Simulation summary

formula & space group & case & method & remark & result \\
\hline
Rh$_{2}$Ti$_{2}$La & I4/mmm, no. 139 & - & DFT-r2SCAN & - & mass per unit volume 7.34 g/cm3; energy relative to competing phases 40 meV per atom; cohesion energy 5.52 eV atom⁻¹; N(E$_{F}$) 0.93 per eV per atom \\
Co$_{2}$MgLu$_{3}$ & P4/mmm, no. 123 & - & DFT-r2SCAN & - & shear modulus 45 GPa; Young's modulus of elasticity 111 GPa \\
LiKO & Cmce, no. 64 & - & DFT-HSE06 & - & calculated electronic band gap 4.13 eV \\
SnInCuSe$_{4}$ & I$\bar{4}$, no. 82 & temperature: 300, doping: 20 & r2SCAN's bands with HSE06's correction to the gap (with spin-orbit coupling) & - & calculated band gap with SOC (negative for band overlap) 1.38 eV \\
Zn4TeSe3 & P-43m & - & r2SCAN+rVV10 & - & hydrogenic donor ionization energy E$_{D}$ 19.5 meV; effective donor Bohr radius a$_{D}$ 38.0 Å; static permittivity ε$_{s}$ in the screened Coulomb potential of a point charge 9.7 \\
double perovskite IrMgCa$_{2}$O$_{6}$(010) surface & - & - & DFT-r2SCAN & - & ionization potential 5.66 eV \\
Pt$_{4}$K$_{2}$As$_{2}$P & I$\bar{4}$m2, no. 119 & - & DFT-r2SCAN & - & magnetic moment per atom 0.00 Bohr magnetons per atom \\
ZnCuKTe$_{2}$(001) surface & I$\bar{4}$m2, no. 119 & - & r2SCAN+rVV10 & - & ionization potential 2.01 eV \\
TiBa$_{2}$Se$_{4}$ & P2$_{1}$/m, no. 11 & - & HSEsol & - & calculated electronic band gap 2.64 eV \\
NbSnSrNaO$_{6}$ & P2$_{1}$, no. 4 & - & r2SCAN+rVV10 & - & shear modulus 87 GPa; Young's modulus of elasticity 220 GPa \\
Cu$_{4}$Ce$_{3}$Ge$_{4}$ & Immm, no. 71 & - & DFT-r2SCAN & - & mass per unit volume 7.72 g/cm3; energy relative to competing phases 24 meV per atom; cohesion energy 4.52 eV atom⁻¹; N(E$_{F}$) 0.65 per eV per atom \\
Al$_{3}$Fe$_{2}$(001) surface & I4/mmm, no. 139 & - & RPBE & - & O adsorption energy (RPBE) -0.71 eV; C adsorption energy (RPBE) 2.73 eV; difference in energy of adsorption (C minus O) at the GGA-RPBE level 3.43 eV \\
CuRbTe$_{3}$(11$\bar{1}$) surface & P$\bar{1}$, no. 2 & - & r2SCAN+rVV10 & perhaps lowered by a distortion & γ$_{surf}$ 0.29 J/m2 \\
CoCrGe & P6$_{3}$/mmc, no. 194 & - & DFT-r2SCAN & - & enthalpy of formation -0.08 eV atom⁻¹ \\
YCu6Al6 & Immm & (110) surface & DFT-r2SCAN & - & γ$_{surf}$ 1.58 J/m2 \\
HfTeO5 & Cc & - & DFT-HSE06 & - & calculated lowest direct bandgap 3.11 eV \\